* Dy4FeGa12 (space group Im-3m): r2SCAN meta-GGA Bader volume averaged over Dy sites 16.5 Å3, Bader volume averaged over Fe sites 14.7 Å3, Bader volume averaged over Ga sites 19.1 Å3
* ScCsGeCl₆ (space group P312): r2SCAN+rVV10 Bader volume averaged over Cs sites 38.9 Å3, Bader volume averaged over Sc sites 9.7 Å3, Bader volume averaged over Ge sites 16.1 Å3, Bader volume averaged over Cl sites 33.1 Å3